{"formula": "YPuI₆", "sg": "C2", "xc": "r2SCAN+rVV10", "electron effective mass [m_e]": 27.00}